DFT results

With r2SCAN meta-GGA, we obtain for BaMnSbP [P4/nmm] a volume of 26.9 Å³/atom.
Calculations on LiNbN2 [P2/m] with r2SCAN+rVV10 yield a volume of 11.0 Å³/atom.
Calculations on CuMoCl4 [R-3] with r2SCAN+rVV10 yield a volume of 24.4 Å³/atom.
With r2SCAN+rVV10, we obtain for Ca7Se6Cl2 [P4/mmm] a volume of 26.5 Å³/atom.
Calculations on LiCu5Si2 [P2_1/m] with r2SCAN meta-GGA yield a volume of 11.7 Å³/atom.
With HSE06 hybrid DFT, we obtain for Rb2NbHO3 [I4mm] a volume of 16.8 Å³/atom.
With r2SCAN meta-GGA, we obtain for CsAgMgI4 [I222] a volume of 45.7 Å³/atom.
With r2SCAN meta-GGA, we obtain for CrVO2 [R-3m] a volume of 11.4 Å³/atom.